Calculated properties

compound, space group, case, method, remark, result
alpha-Al, -, isolated Ga impurity, DFT (r2SCAN), it replaces Al, dissolution energy from the elemental solute 0.21 eV; solution enthalpy at the solid solubility limit 0.21 eV; relaxation volume ΔV_rel 0.8 Å³ per solute atom; maximum binding energy between the solute and a neighbouring vacancy 0.11 eV
ScPdGe, P-62m, isolated Cu impurity, DFT (r2SCAN), it replaces Pd; with a chemical potential of -1.13 eV for the replaced atom, dissolution energy from the elemental solute -0.26 eV